Calculated properties

PBE run on NiFe (space group Cmmm), (010) surface, 16.1 Å film finished: work function = 4.59 eV
PBE run on Mo2NiB2 (space group Immm), (010) surface, 4.5 Å film finished: work function = 4.98 eV